Relaxed structures from a DFT study of an O vacancy near the interface of amorphous HfO2 on amorphous Al2O3

They can include metastable forms and reference structures, such as a clean host or a free molecule. Learned potentials proposed many of the starting structures, and made any amorphous part.

A periodic cell (Al52Hf40O157, charge +1, net moment 1 μB), relaxed in r2SCAN:
249
Lattice="11 0 0 0 11 0 0 0 23.3476" pbc="T T T"
Al 3.299 7.159 0.022
O 0.75 4.514 0.157
Hf 0.038 6.544 0.267
Hf 1.189 9.486 0.315
Hf 4.689 2.29 0.44
O 2.42 0.157 0.534
O 9.665 3.08 0.513
O 3.741 5.452 0.535
O 7.084 7.256 0.641
Hf 8.161 1.846 0.828
Hf 4.478 9.992 0.983
Hf 8.034 8.941 1.088
O 1.734 7.602 1.168
O 10.003 8.198 1.164
O 4.396 7.825 1.341
O 8.558 10.98 1.493
O 7.462 4.974 1.587
O 0.968 1.931 1.657
Hf 5.341 5.821 1.839
O 6.276 9.818 1.809
O 5.041 3.756 1.948
O 4.387 1.139 2.014
O 10.159 5.611 2.016
Hf 0.034 3.746 2.144
O 0.851 9.861 2.328
O 7.027 1.773 2.633
Hf 2.294 0.701 2.732
O 3.411 9.918 2.689
O 1.624 4.412 3.011
Hf 2.845 7.98 3.073
Hf 10.61 8.375 3.149
O 8.388 9.036 3.177
Hf 8.413 5.26 3.323
O 3.866 6.273 3.335
Hf 7.303 10.886 3.36
O 9.493 3.46 3.525
O 6.561 6.449 3.49
Hf 5.219 2.619 3.644
O 1.101 7.189 3.68
O 3.391 1.832 4.097
O 9.374 6.966 4.168
O 7.017 3.981 4.33
O 1.152 0.863 4.388
O 8.869 0.557 4.485
O 4.444 4.223 4.592
Hf 2.542 5.12 4.572
Hf 7.408 7.924 4.721
O 6.298 9.733 4.747
Hf 8.3 2.51 5.03
O 3.122 8.423 5.003
O 10.698 9.176 4.983
O 6.35 1.559 5.141
Hf 10.66 0.137 5.45
O 1.77 3.492 5.517
Hf 5.705 5.53 5.584
O 7.712 6.033 5.739
O 5.659 7.533 5.823
O 4.064 0.218 6.036
Hf 2.522 1.611 6.022
O 1.321 6.073 6.031
Hf 4.559 9.253 6
O 10.015 5.088 6.12
Hf 10.483 7.176 6.064
O 10.181 2.084 6.201
O 8.508 8.572 6.228
O 3.799 5.61 6.676
O 1.316 0.04 6.781
O 4.155 2.768 6.834
O 8.019 3.199 6.871
Hf 0.555 4.085 7.001
Hf 5.513 1.241 7.154
O 0.834 8.238 7.315
O 9.78 10.636 7.368
O 7.571 0.824 7.507
O 6.239 5.027 7.51
Hf 8.367 5.112 7.494
Hf 7.83 9.827 7.548
Hf 2.461 6.957 7.654
O 5.777 10.081 7.664
O 1.569 2.411 7.837
O 9.57 6.908 7.846
O 3.648 8.657 7.839
Hf 9.238 1.818 8.101
Hf 4.567 4.193 8.284
Hf 0.53 9.998 8.29
O 10.01 3.773 8.413
O 1.443 5.283 8.378
O 3.816 0.755 8.632
O 5.743 2.551 8.758
O 3.972 6 9.321
O 8.302 9.179 9.31
O 10.767 0.833 9.377
Hf 4.323 9.908 9.373
Hf 2.288 1.757 9.61
O 8.355 5.516 9.557
O 3.125 3.617 9.687
O 2.053 10.317 9.728
O 8.336 2.426 9.832
O 1.891 7.317 9.795
Hf 9.411 7.33 9.844
O 10.837 8.886 9.913
O 5.812 8.417 10.012
Hf 1.995 5.291 10.303
O 5.902 10.985 10.343
Hf 9.465 3.955 10.477
O 0.703 3.752 10.559
Hf 5.742 2.059 10.716
O 5.571 4.073 10.924
Hf 4.664 7.05 10.879
O 10.632 6.105 10.968
Hf 7.248 9.621 11.04
O 3.633 8.835 11.098
Hf 1.559 8.856 11.103
O 3.835 1.595 11.19
Hf 10.378 0.511 11.34
O 1.352 1.395 11.546
O 8.389 7.869 11.489
O 8.403 0.192 11.69
O 10.053 2.465 11.915
O 3.043 6.142 12.011
O 8.334 4.479 12.098
Al 6.586 4.727 12.134
O 6.188 6.48 12.106
Al 0.756 3.079 12.2
O 0.17 9.904 12.267
O 6.669 2.107 12.579
Al 2.881 1.256 12.683
Al 10.626 6.204 12.752
Al 7.527 7.357 12.998
O 6.864 9.111 12.988
O 0.473 4.68 13.108
Al 8.335 1.401 13.188
O 2.187 2.904 13.32
O 2.271 10.584 13.301
O 4.421 0.695 13.588
O 9.033 6.353 13.606
O 10.006 0.702 13.662
Al 3.058 6.505 13.743
O 6.655 4.517 13.911
Al 8.438 4.534 14.029
O 3.616 8.199 14.004
Al 0.513 10.652 13.982
Al 5.817 1.603 14.091
O 8.805 2.811 14.262
Al 3.728 10.092 14.264
O 7.2 0.527 14.439
O 4.529 5.854 14.495
Al 6.943 9.789 14.631
Al 1.539 4.054 14.668
O 6.821 7.294 14.753
O 0.94 1.187 15.01
Al 10.318 2.078 14.984
O 2.03 5.813 15.026
Al 5.024 7.601 15.043
Al 5.479 4.56 15.191
O 5.293 9.523 15.266
O 10.928 9.61 15.271
O 5.338 2.742 15.412
O 10.919 3.769 15.437
O 8.295 9.185 15.602
O 8.491 5.158 15.821
O 3.247 10.889 15.787
Al 8.262 7.313 15.896
O 2.52 3.221 15.968
Al 2.312 1.377 16.061
O 10.024 7.056 16.229
O 9.691 1.184 16.355
Al 9.373 10.394 16.397
Al 10.302 5.169 16.463
Al 0.102 8.422 16.551
O 4.362 7.334 16.661
Al 2.346 6.258 16.812
O 5.913 4.887 16.908
Al 4.39 10.333 17.068
Al 5.587 2.36 17.202
O 1.686 7.911 17.167
O 0.8 5.502 17.342
O 7.318 2.85 17.388
Al 7.696 4.667 17.363
O 5.433 0.685 17.504
O 7.402 7.165 17.482
Al 8.571 1.643 17.602
O 8.063 10.967 17.634
O 10.374 9.652 17.677
O 2.581 1.575 17.765
Al 2.607 3.41 17.779
Al 5.654 7.606 17.821
O 3.262 5.181 17.902
O 9.653 4.408 17.981
O 5.527 9.311 18.031
O 2.966 10.092 18.199
O 4.474 3.162 18.421
Al 4.968 4.968 18.484
Al 2.152 8.665 18.703
Al 6.83 10.318 18.68
O 1.227 3.546 18.941
Al 0.22 5.04 19.028
O 7.658 5.139 19.096
O 9.177 2.07 19.171
O 5.366 6.582 19.188
Al 2.709 0.522 19.268
Al 8.025 7.01 19.288
Al 10.721 10.374 19.264
O 0.875 0.654 19.529
O 9.739 6.953 19.534
O 7.616 8.894 19.497
Al 8.863 3.863 19.622
O 0.737 9.009 19.719
O 1.145 6.28 19.949
O 3.111 7.918 19.938
O 6.73 0.452 20.125
Al 1.016 2.318 20.199
O 2.768 1.997 20.316
O 5.381 4.443 20.289
Al 3.998 3.215 20.408
O 9.476 10.787 20.415
Al 0.034 7.576 20.479
O 3.806 10.651 20.538
Al 8.294 1.293 20.56
O 10.324 4.255 20.555
Al 2.713 6.317 20.783
O 7.885 3.069 20.904
Al 5.746 6.108 21.004
O 7.284 7.005 21.024
O 2.999 4.54 21.125
Al 7.256 8.75 21.208
Al 4.002 8.896 21.15
Al 5.304 0.319 21.275
O 5.091 2.252 21.436
O 5.673 9.391 21.57
Al 6.408 3.501 21.664
O 4.336 6.973 21.733
O 0.479 2.416 21.906
O 0.085 8.111 22.197
Al 9.546 10.633 22.16
O 8.482 1.017 22.337
Al 10.381 3.876 22.356
O 6.394 5.111 22.429
O 1.934 6.352 22.421
O 8.391 9.316 22.451
O 9.439 5.549 22.726
O 3.113 8.969 22.776
Al 2.501 4.566 22.899
O 0.085 10.969 22.899
O 5.164 0.398 23.053
O 2.823 2.801 23.228
Al 1.345 1.548 23.27
O 6.623 2.734 23.319
Al 7.775 5.746 23.339

A periodic cell (Al52Hf40O157, charge +2), relaxed in r2SCAN:
249
Lattice="11 0 0 0 11 0 0 0 23.3476" pbc="T T T"
Al 3.303 7.145 0.009
O 0.755 4.498 0.15
Hf 0.051 6.526 0.233
Hf 1.189 9.456 0.314
Hf 4.692 2.295 0.435
O 2.427 0.131 0.55
O 9.671 3.075 0.516
O 3.749 5.439 0.523
O 7.089 7.253 0.648
Hf 8.165 1.843 0.834
Hf 4.481 9.984 0.964
O 10.028 8.191 1.15
Hf 8.053 8.931 1.085
O 1.749 7.572 1.154
O 4.398 7.819 1.329
O 7.474 4.962 1.546
O 8.555 10.973 1.51
O 0.961 1.904 1.646
Hf 5.345 5.816 1.815
O 6.28 9.806 1.789
O 5.054 3.76 1.945
O 4.394 1.153 2.016
O 10.185 5.62 2.019
Hf 0.041 3.722 2.122
O 0.903 9.77 2.356
Hf 2.293 0.671 2.716
O 7.042 1.776 2.663
O 3.462 9.915 2.708
O 1.651 4.36 2.972
Hf 2.859 7.979 3.044
Hf 10.645 8.238 3.131
O 8.38 8.994 3.169
Hf 8.412 5.232 3.266
O 3.881 6.272 3.323
Hf 7.291 10.863 3.333
O 9.489 3.445 3.509
O 6.577 6.417 3.488
Hf 5.187 2.618 3.635
O 1.161 7.073 3.638
O 3.358 1.825 4.08
O 9.358 6.907 4.185
O 1.108 0.855 4.346
O 7.015 3.998 4.332
O 8.835 0.536 4.484
Hf 2.49 5.154 4.52
O 4.411 4.221 4.585
Hf 7.384 7.902 4.7
O 6.303 9.723 4.757
O 10.702 9.113 4.935
Hf 8.261 2.5 5.001
O 3.07 8.379 5.011
O 6.301 1.58 5.15
Hf 10.631 0.074 5.38
O 1.727 3.501 5.496
Hf 5.682 5.514 5.576
O 7.673 6.059 5.832
O 5.614 7.517 5.772
O 4.021 0.201 6.013
Hf 2.477 1.609 5.971
O 1.23 6.076 5.997
Hf 4.522 9.235 5.97
Hf 10.363 7.164 6.107
O 10.155 2.045 6.185
O 9.949 5.063 6.206
O 8.514 8.543 6.206
O 1.278 0.037 6.727
O 3.761 5.606 6.668
O 4.089 2.745 6.81
O 7.992 3.174 6.862
Hf 0.514 4.022 6.984
Hf 5.457 1.221 7.128
O 0.726 8.256 7.303
O 9.733 10.617 7.328
O 7.504 0.771 7.471
O 6.176 4.993 7.532
Hf 8.309 5.086 7.527
Hf 2.371 6.963 7.547
Hf 7.778 9.778 7.518
O 5.735 10.02 7.647
O 1.568 2.374 7.845
O 3.593 8.632 7.798
O 9.504 6.9 7.917
Hf 9.201 1.714 8.02
Hf 4.465 4.199 8.24
O 1.457 5.206 8.316
Hf 0.522 10.037 8.253
O 9.98 3.635 8.435
O 3.81 0.677 8.61
O 5.63 2.555 8.733
O 8.237 9.118 9.291
O 10.7 0.827 9.351
O 3.957 5.968 9.396
Hf 4.287 9.836 9.352
Hf 2.355 1.693 9.587
O 1.769 7.278 9.578
O 3.034 3.62 9.732
O 8.476 5.478 9.66
O 2.011 10.261 9.731
O 8.119 2.317 9.771
Hf 9.425 7.421 9.893
O 5.769 8.384 10.031
O 10.722 9.093 9.95
Hf 1.957 5.305 10.256
O 5.889 10.962 10.338
Hf 9.327 3.736 10.378
Hf 5.848 2.064 10.665
O 0.457 4.024 10.68
O 5.756 4.079 10.941
Hf 4.662 7.021 10.918
Hf 1.469 8.64 11.031
O 3.539 8.749 11.036
Hf 7.223 9.62 11.04
O 3.881 1.644 11.159
Hf 10.497 0.298 11.316
O 10.875 6.756 11.299
O 1.329 1.478 11.472
O 8.316 7.825 11.501
O 8.514 0.077 11.655
O 9.928 2.334 11.829
O 2.86 6.295 12.008
Al 6.734 4.781 12.148
Al 0.607 3.091 12.204
O 8.612 4.705 12.176
O 6.187 6.477 12.158
O 0.338 9.754 12.354
O 6.837 2.135 12.52
Al 10.113 5.871 12.613
Al 2.921 1.367 12.662
O 6.83 9.144 12.995
Al 8.499 1.417 13.084
Al 7.46 7.417 13.066
O 0.214 4.635 13.204
O 2.092 2.978 13.285
O 2.327 10.776 13.361
O 4.516 0.792 13.547
O 10.154 0.697 13.596
Al 3.074 6.535 13.758
O 8.929 6.498 13.787
O 6.728 4.505 13.907
Al 5.951 1.652 14.043
O 3.61 8.244 13.999
Al 0.608 10.667 14.041
Al 8.469 4.493 14.201
O 8.894 2.792 14.251
Al 3.789 10.21 14.252
O 7.306 0.548 14.386
O 4.542 5.859 14.459
Al 6.97 9.839 14.635
Al 1.501 4.084 14.692
O 6.769 7.327 14.798
Al 10.373 2.074 15.043
O 2.011 5.85 15
O 0.959 1.2 15.105
Al 5.006 7.663 15.051
Al 5.505 4.581 15.181
O 5.311 9.577 15.25
O 10.974 9.605 15.289
O 5.421 2.76 15.392
O 10.941 3.752 15.547
O 8.32 9.189 15.58
O 3.324 10.971 15.789
O 8.524 5.13 15.883
Al 8.299 7.313 15.851
O 2.566 3.265 15.951
Al 2.364 1.425 16.079
O 10.047 7.052 16.268
O 9.671 1.168 16.351
Al 9.378 10.385 16.417
Al 10.341 5.189 16.526
Al 0.12 8.423 16.575
O 4.354 7.336 16.655
Al 2.388 6.289 16.815
O 5.928 4.91 16.902
Al 4.421 10.369 17.073
Al 5.618 2.376 17.198
O 1.711 7.929 17.173
O 7.345 2.875 17.402
Al 7.695 4.702 17.41
O 0.857 5.513 17.36
O 5.479 0.702 17.538
O 7.437 7.144 17.466
Al 8.572 1.639 17.614
O 8.073 10.96 17.646
O 10.38 9.649 17.691
O 2.623 1.613 17.776
Al 2.635 3.446 17.776
Al 5.685 7.602 17.798
O 3.292 5.206 17.912
O 9.699 4.45 18.04
O 5.549 9.31 17.991
O 2.989 10.117 18.183
O 4.503 3.179 18.412
Al 4.989 4.979 18.491
Al 2.185 8.688 18.701
Al 6.826 10.327 18.683
O 1.268 3.555 18.953
Al 0.261 5.035 19.046
O 7.675 5.147 19.135
O 9.188 2.077 19.177
O 5.407 6.594 19.182
Al 2.73 0.537 19.265
Al 8.032 7.027 19.299
Al 10.743 10.385 19.267
O 0.894 0.67 19.512
O 7.588 8.89 19.504
Al 8.894 3.873 19.643
O 9.737 7.004 19.56
O 0.774 9.032 19.724
O 3.138 7.918 19.925
O 1.156 6.297 19.95
O 6.748 0.451 20.141
Al 1.038 2.323 20.203
O 2.788 1.993 20.333
O 5.394 4.449 20.285
Al 4.016 3.216 20.403
O 9.495 10.791 20.418
Al 0.055 7.6 20.473
O 3.828 10.647 20.528
Al 8.312 1.296 20.57
O 10.362 4.252 20.571
Al 2.728 6.316 20.772
O 7.919 3.077 20.931
Al 5.757 6.111 21.002
O 3.012 4.537 21.116
O 7.298 7.006 21.057
Al 4.014 8.896 21.148
Al 7.258 8.754 21.221
Al 5.315 0.324 21.279
O 5.111 2.257 21.433
O 5.677 9.392 21.603
Al 6.425 3.5 21.666
O 4.342 6.969 21.729
O 0.483 2.393 21.906
O 0.112 8.116 22.196
Al 9.562 10.63 22.16
O 8.496 1.01 22.349
Al 10.39 3.855 22.355
O 6.382 5.107 22.432
O 1.94 6.335 22.409
O 8.41 9.313 22.451
O 9.447 5.542 22.719
O 3.11 8.96 22.768
Al 2.507 4.552 22.886
O 0.097 10.957 22.914
O 5.159 0.406 23.054
O 2.823 2.786 23.224
Al 1.349 1.523 23.264
O 6.632 2.728 23.324
Al 7.776 5.761 23.3

A periodic cell (Al52Hf40O157, charge +1, net moment 1 μB), relaxed in r2SCAN:
249
Lattice="11 0 0 0 11 0 0 0 23.3476" pbc="T T T"
Al 3.302 7.155 0.022
O 0.752 4.508 0.158
Hf 0.044 6.538 0.263
Hf 1.191 9.476 0.314
Hf 4.689 2.288 0.443
O 2.423 0.148 0.541
O 9.665 3.078 0.517
O 3.747 5.447 0.533
O 7.086 7.256 0.649
Hf 8.161 1.845 0.835
Hf 4.477 9.991 0.987
Hf 8.037 8.939 1.092
O 1.745 7.596 1.159
O 10.003 8.188 1.164
O 4.399 7.824 1.343
O 8.558 10.978 1.507
O 7.464 4.964 1.569
O 0.962 1.92 1.651
Hf 5.337 5.816 1.84
O 6.276 9.817 1.808
O 4.387 1.137 2.017
O 5.043 3.754 1.952
O 10.163 5.603 2.016
Hf 0.035 3.733 2.142
O 0.858 9.836 2.331
O 7.025 1.773 2.642
Hf 2.286 0.689 2.727
O 3.421 9.914 2.707
O 1.632 4.392 3
Hf 2.844 7.974 3.07
Hf 10.61 8.341 3.149
O 8.38 9.019 3.18
Hf 8.414 5.245 3.293
O 3.86 6.263 3.324
Hf 7.298 10.88 3.361
O 9.493 3.452 3.528
O 6.574 6.428 3.495
Hf 5.205 2.616 3.646
O 1.107 7.161 3.643
O 3.372 1.837 4.085
O 9.359 6.937 4.179
O 7.023 3.992 4.342
O 1.125 0.866 4.368
O 8.854 0.555 4.493
O 4.442 4.222 4.598
Hf 2.526 5.121 4.561
Hf 7.392 7.905 4.719
O 6.299 9.72 4.752
Hf 8.278 2.512 5.037
O 3.097 8.382 5.021
O 10.69 9.165 4.966
O 6.331 1.562 5.143
Hf 10.646 0.119 5.435
O 1.745 3.489 5.511
Hf 5.705 5.508 5.623
O 7.693 6.052 5.822
O 5.632 7.514 5.799
O 4.049 0.207 6.011
Hf 2.51 1.611 6.001
O 1.275 6.081 5.988
Hf 4.546 9.242 5.991
Hf 10.415 7.176 6.096
O 10.167 2.076 6.211
O 9.979 5.083 6.187
O 8.514 8.561 6.217
O 1.307 0.045 6.75
O 3.789 5.591 6.681
O 4.128 2.75 6.83
O 8 3.198 6.88
Hf 0.52 4.028 7
Hf 5.484 1.215 7.156
O 0.78 8.259 7.287
O 9.766 10.635 7.37
O 7.539 0.8 7.488
Hf 8.357 5.108 7.546
Hf 7.813 9.803 7.539
O 6.212 5.009 7.57
Hf 2.415 6.963 7.569
O 5.764 10.043 7.651
O 1.575 2.384 7.838
O 3.623 8.645 7.812
O 9.551 6.926 7.901
Hf 9.217 1.768 8.083
Hf 4.509 4.184 8.297
O 1.45 5.23 8.317
Hf 0.562 10.016 8.281
O 9.977 3.696 8.445
O 3.816 0.693 8.605
O 5.674 2.539 8.759
O 8.25 9.131 9.304
O 10.766 0.859 9.362
O 3.967 5.973 9.366
Hf 4.267 9.846 9.39
Hf 2.321 1.674 9.587
O 8.487 5.53 9.646
O 1.828 7.305 9.581
O 3.025 3.604 9.717
O 2.039 10.281 9.741
O 8.181 2.361 9.808
Hf 9.442 7.405 9.907
O 10.746 9.07 9.939
O 5.76 8.409 10.048
Hf 1.966 5.314 10.254
O 5.875 10.967 10.348
Hf 9.332 3.82 10.482
Hf 5.792 2.046 10.705
O 0.484 4.024 10.681
O 5.578 4.062 10.949
Hf 4.656 7.018 10.915
Hf 7.228 9.629 11.048
Hf 1.437 8.6 11.101
O 3.523 8.743 11.07
O 3.851 1.602 11.165
O 10.954 6.755 11.24
Hf 10.474 0.373 11.324
O 1.336 1.485 11.498
O 8.339 7.864 11.491
O 8.483 0.129 11.661
O 9.978 2.373 11.877
O 2.928 6.224 11.993
O 8.348 4.508 12.125
O 6.182 6.464 12.135
Al 0.656 3.127 12.215
Al 6.587 4.716 12.168
O 0.283 9.826 12.33
O 6.763 2.126 12.547
Al 2.899 1.332 12.675
Al 10.699 6.32 12.955
Al 7.507 7.366 13.02
O 6.85 9.12 12.996
Al 8.457 1.44 13.116
O 0.344 4.687 13.212
O 2.125 2.95 13.313
O 2.303 10.741 13.374
O 10.101 0.704 13.636
O 4.49 0.758 13.562
O 9.023 6.414 13.647
Al 2.998 6.575 13.753
O 6.675 4.513 13.939
Al 8.47 4.548 14.042
O 3.622 8.256 14.005
Al 0.575 10.673 14.032
Al 5.906 1.638 14.072
O 8.879 2.829 14.249
Al 3.769 10.173 14.262
O 7.279 0.55 14.405
O 4.505 5.877 14.451
Al 6.969 9.827 14.627
Al 1.531 4.065 14.705
O 6.809 7.291 14.765
Al 10.352 2.084 15.03
Al 5.021 7.63 15.031
O 0.948 1.2 15.101
O 2.033 5.819 15.058
Al 5.459 4.587 15.187
O 5.321 9.559 15.267
O 10.946 9.622 15.294
O 5.37 2.752 15.408
O 10.953 3.749 15.534
O 8.309 9.184 15.592
O 8.516 5.157 15.83
O 3.31 10.946 15.8
Al 8.278 7.309 15.878
O 2.569 3.245 15.976
Al 2.351 1.406 16.085
O 10.041 7.058 16.237
O 9.667 1.175 16.353
Al 9.38 10.388 16.405
Al 10.32 5.174 16.497
Al 0.116 8.425 16.563
O 4.371 7.338 16.651
Al 2.361 6.272 16.834
O 5.912 4.906 16.904
Al 4.42 10.351 17.076
Al 5.598 2.37 17.199
O 1.702 7.925 17.178
O 7.327 2.865 17.391
Al 7.696 4.684 17.363
O 0.816 5.522 17.374
O 5.463 0.696 17.54
O 7.422 7.16 17.477
Al 8.561 1.637 17.607
O 8.068 10.957 17.645
O 10.375 9.646 17.691
O 2.604 1.599 17.787
Al 2.623 3.431 17.793
Al 5.672 7.605 17.807
O 3.275 5.201 17.932
O 9.665 4.427 18.009
O 5.539 9.309 18.028
O 2.982 10.107 18.196
O 4.49 3.175 18.425
Al 4.985 4.978 18.493
Al 2.168 8.683 18.709
Al 6.831 10.321 18.689
O 1.242 3.555 18.956
Al 0.228 5.042 19.048
O 7.655 5.142 19.101
O 9.174 2.072 19.173
O 5.39 6.594 19.189
Al 2.722 0.53 19.274
Al 8.027 7.015 19.293
Al 10.73 10.38 19.269
O 0.885 0.66 19.528
O 7.612 8.892 19.506
Al 8.865 3.867 19.625
O 9.738 6.968 19.551
O 0.752 9.02 19.729
O 3.12 7.918 19.938
O 1.145 6.285 19.967
O 6.74 0.449 20.141
Al 1.027 2.32 20.204
O 2.777 1.996 20.333
O 5.385 4.45 20.296
Al 4.007 3.218 20.411
O 9.485 10.792 20.422
Al 0.041 7.587 20.483
O 3.816 10.649 20.541
Al 8.301 1.296 20.567
O 10.326 4.254 20.565
Al 2.719 6.316 20.784
O 7.893 3.072 20.914
Al 5.752 6.112 21.007
O 7.294 7.004 21.042
O 3.005 4.539 21.128
Al 7.261 8.751 21.217
Al 4.01 8.894 21.154
Al 5.31 0.319 21.282
O 5.099 2.254 21.439
O 5.678 9.389 21.584
Al 6.413 3.502 21.669
O 4.34 6.972 21.735
O 0.479 2.41 21.908
O 0.095 8.115 22.203
Al 9.552 10.635 22.165
O 8.488 1.017 22.346
Al 10.382 3.87 22.358
O 6.391 5.111 22.433
O 1.939 6.346 22.423
O 8.399 9.317 22.456
O 9.443 5.549 22.728
O 3.116 8.968 22.776
Al 2.503 4.562 22.899
O 0.092 10.967 22.904
O 5.163 0.398 23.058
O 2.823 2.795 23.232
Al 1.346 1.539 23.267
O 6.625 2.732 23.324
Al 7.775 5.755 23.326

A periodic cell (Al52Hf40O157, charge +1, net moment 1 μB), relaxed in r2SCAN:
249
Lattice="11 0 0 0 11 0 0 0 23.3476" pbc="T T T"
Al 3.308 7.165 0.026
O 0.759 4.518 0.156
Hf 0.051 6.556 0.251
Hf 1.201 9.504 0.341
Hf 4.702 2.297 0.445
O 2.429 0.171 0.54
O 9.676 3.083 0.516
O 3.755 5.46 0.541
O 7.109 7.262 0.625
Hf 8.177 1.845 0.813
Hf 4.514 9.992 0.977
Hf 8.064 8.941 1.095
O 1.745 7.609 1.176
O 10.051 8.232 1.157
O 4.421 7.837 1.333
O 8.591 10.983 1.483
O 7.482 4.984 1.585
O 0.992 1.943 1.676
Hf 5.364 5.833 1.847
O 6.312 9.826 1.808
O 4.411 1.162 2.021
O 5.069 3.769 1.954
O 10.193 5.649 2.021
Hf 0.071 3.771 2.151
O 0.889 9.862 2.356
O 7.066 1.778 2.631
O 3.445 9.944 2.669
Hf 2.349 0.732 2.752
O 1.651 4.413 3.036
Hf 2.89 8.009 3.074
Hf 10.662 8.34 3.147
O 8.439 9.039 3.175
Hf 8.435 5.275 3.322
O 3.907 6.297 3.33
Hf 7.375 10.898 3.359
O 9.537 3.489 3.532
O 6.599 6.474 3.493
Hf 5.277 2.647 3.658
O 1.176 7.181 3.712
O 3.467 1.845 4.139
O 9.415 6.971 4.189
O 7.077 3.992 4.342
O 1.238 0.89 4.424
O 8.942 0.575 4.485
O 4.494 4.24 4.61
Hf 2.589 5.173 4.586
Hf 7.45 7.943 4.736
O 6.344 9.768 4.734
Hf 8.368 2.529 5.045
O 3.192 8.525 4.976
O 10.761 9.176 4.974
O 6.425 1.592 5.168
Hf 10.744 0.135 5.448
O 1.873 3.541 5.568
Hf 5.71 5.562 5.633
O 7.733 6.068 5.767
O 5.732 7.594 5.858
Hf 4.625 9.303 6.009
O 4.153 0.285 6.094
Hf 2.607 1.662 6.086
O 10.045 5.108 6.131
O 1.325 6.071 6.052
Hf 10.516 7.202 6.082
O 10.265 2.1 6.174
O 8.564 8.624 6.226
O 3.805 5.852 6.487
O 1.401 0.061 6.806
O 8.084 3.199 6.908
O 4.307 2.847 7.001
Hf 0.625 4.171 7.022
Hf 5.634 1.281 7.171
O 0.914 8.231 7.302
O 9.88 10.645 7.389
O 7.707 0.841 7.505
O 6.256 5.037 7.535
Hf 8.406 5.133 7.489
Hf 2.562 6.966 7.623
Hf 7.899 9.852 7.579
O 5.854 10.14 7.693
O 1.582 2.469 7.838
O 3.682 8.712 7.843
O 9.586 6.948 7.86
Hf 9.408 1.817 8.065
Hf 0.613 9.97 8.3
O 10.053 3.821 8.416
O 1.442 5.42 8.434
Hf 4.838 4.076 8.611
O 3.838 0.832 8.684
O 5.971 2.404 8.91
O 4.042 5.96 9.306
O 10.979 0.844 9.364
O 8.381 9.252 9.367
Hf 4.311 9.972 9.383
O 8.38 5.506 9.547
Hf 2.191 1.731 9.619
O 3.139 3.578 9.703
O 2.102 10.363 9.729
Hf 9.44 7.361 9.857
O 10.985 8.739 9.874
O 8.832 2.189 9.988
O 5.782 8.45 10.006
O 2.209 7.381 10.073
Hf 2.103 5.284 10.317
O 5.874 10.97 10.394
Hf 9.551 4.045 10.502
O 0.754 3.781 10.553
O 5.581 4.013 10.784
Hf 5.586 1.919 10.86
Hf 4.484 7.196 10.868
O 10.573 6.072 10.994
Hf 7.237 9.604 11.06
Hf 1.568 9.064 11.224
O 3.678 9.058 11.23
Hf 10.169 0.848 11.281
O 3.705 1.53 11.257
O 8.351 7.849 11.487
O 1.266 1.45 11.6
O 8.241 0.262 11.765
O 8.226 4.431 12.03
Al 6.492 4.766 12.043
O 6.073 6.503 12.045
O 10.136 2.694 12.115
O 3.131 5.982 12.07
O 10.967 10.105 12.093
Al 0.834 3.188 12.23
Al 2.726 1.229 12.736
O 6.45 2.056 12.69
Al 10.603 6.246 12.772
Al 7.438 7.326 12.971
O 6.815 9.091 12.993
O 0.582 4.803 13.108
O 2.123 10.411 13.177
Al 8.104 1.311 13.324
O 2.218 2.947 13.35
O 8.966 6.303 13.566
O 4.206 0.651 13.677
O 9.806 0.708 13.686
O 6.562 4.556 13.835
Al 3.022 6.418 13.762
Al 0.321 10.649 13.86
Al 8.338 4.509 13.973
O 3.518 8.129 14.011
Al 5.611 1.532 14.196
O 8.614 2.783 14.296
Al 3.557 9.99 14.254
O 7.006 0.461 14.526
O 4.48 5.846 14.57
Al 1.497 4.055 14.692
Al 6.836 9.701 14.664
O 0.877 1.181 14.85
O 6.749 7.311 14.752
Al 10.208 2.087 14.908
O 1.995 5.789 15.073
Al 4.936 7.572 15.077
Al 5.462 4.56 15.184
O 10.835 9.604 15.201
O 10.817 3.78 15.344
O 5.166 9.482 15.271
O 5.243 2.778 15.416
O 8.227 9.166 15.619
O 8.402 5.166 15.799
O 3.037 10.751 15.781
Al 8.203 7.285 15.894
Al 2.182 1.304 16.042
O 2.391 3.161 15.987
O 9.977 7.047 16.19
O 9.667 1.191 16.333
Al 10.227 5.154 16.433
Al 9.321 10.396 16.363
Al 0.055 8.426 16.499
O 4.315 7.353 16.713
Al 2.265 6.229 16.834
O 5.872 4.872 16.916
Al 4.323 10.282 17.017
Al 5.519 2.367 17.189
O 1.623 7.894 17.152
O 5.293 0.697 17.32
O 0.716 5.476 17.339
O 7.258 2.825 17.389
Al 7.653 4.639 17.363
O 7.366 7.156 17.495
Al 8.538 1.642 17.583
O 10.351 9.667 17.631
O 8.024 10.965 17.618
O 2.489 1.519 17.748
Al 2.543 3.356 17.783
Al 5.626 7.615 17.847
O 9.576 4.359 17.937
O 3.199 5.151 17.898
O 5.531 9.333 18.03
O 2.953 10.052 18.215
O 4.411 3.143 18.423
Al 4.908 4.963 18.475
Al 2.115 8.635 18.691
Al 6.874 10.248 18.706
O 1.166 3.526 18.943
Al 0.164 5.036 19.032
O 7.628 5.12 19.098
O 9.157 2.043 19.155
O 5.325 6.57 19.195
Al 10.694 10.358 19.239
Al 2.685 0.492 19.264
Al 8.019 6.964 19.287
O 9.742 6.868 19.503
O 7.647 8.851 19.515
O 0.854 0.62 19.558
Al 8.827 3.831 19.608
O 0.684 8.975 19.68
O 1.134 6.251 19.949
O 3.073 7.913 19.947
O 6.711 0.43 20.096
Al 0.993 2.295 20.201
O 2.748 1.986 20.292
O 5.358 4.428 20.278
Al 3.976 3.203 20.403
O 9.451 10.763 20.398
Al 8.276 1.271 20.545
O 10.279 4.234 20.55
Al 0.013 7.545 20.464
O 3.79 10.644 20.544
Al 2.7 6.309 20.786
O 7.847 3.035 20.876
Al 5.729 6.09 20.998
O 7.278 6.976 21.023
O 2.989 4.533 21.13
Al 3.988 8.889 21.148
Al 7.254 8.718 21.229
Al 5.292 0.311 21.266
O 5.075 2.24 21.428
O 5.67 9.379 21.554
Al 6.39 3.489 21.651
O 4.331 6.971 21.73
O 0.484 2.417 21.914
Al 9.553 10.622 22.146
O 0.069 8.092 22.172
O 8.49 1.009 22.32
Al 10.385 3.877 22.358
O 6.389 5.097 22.422
O 1.941 6.356 22.428
O 8.394 9.308 22.45
O 9.447 5.546 22.725
O 3.117 8.973 22.781
Al 2.512 4.572 22.908
O 0.088 10.96 22.895
O 5.179 0.401 23.047
O 2.834 2.808 23.236
Al 1.357 1.56 23.284
O 6.631 2.729 23.307
Al 7.778 5.741 23.324
